First-principles data

monoclinic CaIn2O4 (P2_1/c, no. 14) was studied in r2SCANh, where its formation energy equals -2.11 eV atom⁻¹.